| formula | case | functional | remark | result |
|---|---|---|---|---|
| F-43m GaAs(110) on Pcca BiGaO3(001) | - | r2SCAN+rVV10 with HSE06 band edges | - | valence band offset ΔEv (positive if lower in BiGaO₃) 2.29 eV; conduction band offset ΔEc (positive if lower in BiGaO₃) 0.66 eV |
| Cr(100) [Im3̄m] deposited on FeAs₂(101) [Pnnm] | - | r2SCAN+rVV10 with HSE06 band edges | this method failed a lab check: a barrier's change between two metals on one substrate | n-type barrier height 0.77 eV; p-type barrier height 0.55 eV |
| interface between Zr₃Au and CdZnTe₂(110) | - | r2SCAN with HSE06 band edges | this method failed its lab check | n-type barrier height 0.53 eV; p-type barrier height 0.94 eV |
| Ag₃Sn(001) [Pmmn] on top of La(100) [Fm3̄m] | - | r2SCAN+rVV10 | - | work of separation 2.04 J/m^2; shortest distance across the interface 3.03 Å; contact potential difference Φ(Ag₃Sn) − Φ(La) 1.59 eV |
| Pnma GeS(001) on Fd-3m Ca2Ta2O7(110) | - | r2SCAN+rVV10 | - | work of separation 0.78 J/m^2; shortest distance across the interface 1.80 Å; interface dipole barrier 0.58 eV |
| Pt(001) on YF3(111) (β-YF3 structure) | - | r2SCAN+rVV10 | this method failed a lab check: a work of adhesion's change between two substrates | work of separation 0.61 J/m^2; work of adhesion (limited to the metal's work of cohesion) 0.61 J/m^2; θc 139 degrees |
| NaTaO3/NaNbO3 on LaAlO3(001) | - | a dielectric-dependent hybrid+SOC | - | valence band offset ΔEv (positive if lower in NaNbO₃) -0.200 eV; computed band gap of NaTaO₃ 4.474 eV; computed band gap of NaNbO₃ 3.529 eV |
| P_Si substitutional impurity at the NiSi₂(001)∥Si(001) interface | 0.84×10¹⁴ per cm² | DFT (r2SCAN) | the Fermi level reaches a band edge; an idealized interface; this method failed its lab check | ΔΦBn (doped − undoped) -0.22 eV |